Simulation summary

Sb on In's site beside a vacancy of Se in free-standing monolayer InSe by DFT-HSE06 (remark: not checked against measurements) → binding energy (positive if they attract) (between neutral defects) 1.29 eV